Simulation summary

At the EAM (force field) level, Ti2MoFe (P2/m) (-2% uniaxial strain parallel to [001]) (remark: doubtful: it relaxed to a cell whose proportions differ from the given one's by over 8%) shows an energy relative to the unstrained structure of 2.689 meV/atom and a σ (uniaxial, tension positive) of -2.857 GPa. At the rev-vdW-DF2 level, RuO4 (C2/c) (at 4 GPa) shows an average volume per atom of 12.9 Å³/atom. According to DFT-PBE, Cr11MnAs7 (Pm) has a total magnetic moment per atom of 0.48 μB per atom. At the PBE+D3(BJ) level, Cd2As3I (C2/c) shows an electron effective mass of 0.25 mₑ.